rev-vdW-DF2 predicts that the surface step SiCl₃(ads) → SiCl₂(ads) + Cl(ads) on CsCl-structured RuSi(110) with mixed Ru/Si termination (remark: the saddle is mainly another motion than the bond's breaking) has a TS Si···Cl distance (bond cleavage) of 4.38 Å, an absolute value of the transition-state imaginary frequency, frozen slab of 24 1/cm, a net Bader charge on the adsorbate in the activated complex of -0.25 e and a ZPE correction to the forward barrier of -0.02 eV. rev-vdW-DF2 predicts that chlorine loss from adsorbed SiCl₄ (SiCl₄* → SiCl₃* + Cl*) on the Mo/Si-terminated (110) slab of tetragonal MoSi₂ (remark: the barrier may be too low, as DFT didn't follow the whole path) has a TS Si···Cl distance (bond cleavage) of 4.05 Å, an absolute value of the transition-state imaginary frequency, frozen slab of 31 1/cm, a net Bader charge on the adsorbate in the activated complex of -1.12 e and a ZPE correction to the forward barrier of 0.00 eV. rev-vdW-DF2 gives the bond scission of adsorbed SiH₂Cl₂ that gives SiH₂Cl* and Cl* on molybdenum (110) (remark: it probably has a faster way to split) a TS Si···Cl distance (bond cleavage) of 2.49 Å, an absolute value of the transition-state imaginary frequency, frozen slab of 100 1/cm, a net Bader charge on the adsorbate in the activated complex of -0.91 e and a ZPE correction to the forward barrier of -0.02 eV.